Calculated properties

Within r2SCAN meta-GGA, Sn substituting for Si at the (211) twin boundary in C11b WSi2 (replacing the least crowded silicon atom, one solute atom for every 0.85 nm²) (remark: not checked against measurements) is found to have a solute binding energy relative to a substitutional site in bulk WSi2, negative if bound of -1.15 eV.